Simulation summary

* 4H-carborundum, Mg incorporated on the Si sublattice adjacent to a C interstitial, 4H polytype, charge -2, Cs symmetry, atom: the defect's C, with 1 C, 2 Si and 1 Mg as neighbours: r2SCAN single-atom (Einstein) wavenumber (stiffest axis, with all other atoms held) 1243 cm-1, single-atom (Einstein) wavenumber (middle axis, with all other atoms held) 708 cm-1, single-atom (Einstein) wavenumber (softest axis, with all other atoms held) 543 cm-1
* α-quartz silicon(IV) oxide (P3221), N incorporated on the O sublattice adjacent to H at an interstitial site, charge +1, C1 symmetry, atom: the defect's H, with 1 N as neighbours: r2SCAN single-atom (Einstein) wavenumber (stiffest axis, with all other atoms held) 3219 cm-1, single-atom (Einstein) wavenumber (middle axis, with all other atoms held) 1116 cm-1, single-atom (Einstein) wavenumber (softest axis, with all other atoms held) 459 cm-1
* beta-trisilicon tetranitride, C incorporated on the Si sublattice adjacent to Ti incorporated on the Si sublattice, charge -2, C1 symmetry, atom: the defect's C, with 3 N and 1 Ti as neighbours: r2SCAN (remark: the ground state's spin is unsure; the defect has a further local mode, which wasn't calculated; further local modes may be missing) single-atom (Einstein) wavenumber (stiffest axis, with all other atoms held) 870 cm-1, single-atom (Einstein) wavenumber (middle axis, with all other atoms held) 743 cm-1, single-atom (Einstein) wavenumber (softest axis, with all other atoms held) 658 cm-1
* diamond cubic Si (Fd-3m), interstitial N next to interstitial O, charge -1, Cs symmetry, atom: the defect's O, with 2 Si as neighbours: r2SCAN single-atom (Einstein) wavenumber (stiffest axis, with all other atoms held) 915 cm-1, single-atom (Einstein) wavenumber (middle axis, with all other atoms held) 357 cm-1, single-atom (Einstein) wavenumber (softest axis, with all other atoms held) 211 cm-1
* corundum (aluminum(III) oxide), C incorporated on the O sublattice adjacent to Si incorporated on the Al sublattice, charge -1, C1 symmetry, atom: the defect's Si, with 1 C and 5 O as neighbours: r2SCAN single-atom (Einstein) wavenumber (stiffest axis, with all other atoms held) 605 cm-1, single-atom (Einstein) wavenumber (middle axis, with all other atoms held) 441 cm-1, single-atom (Einstein) wavenumber (softest axis, with all other atoms held) 382 cm-1
* baddeleyite-type hafnium(IV) oxide, C incorporated on the O sublattice adjacent to H at an interstitial site, charge -1, at a 4-fold site of O, C1 symmetry, atom: the defect's H, with 1 C and 3 Hf as neighbours: r2SCAN single-atom (Einstein) wavenumber (stiffest axis, with all other atoms held) 2810 cm-1, single-atom (Einstein) wavenumber (middle axis, with all other atoms held) 1092 cm-1, single-atom (Einstein) wavenumber (softest axis, with all other atoms held) 540 cm-1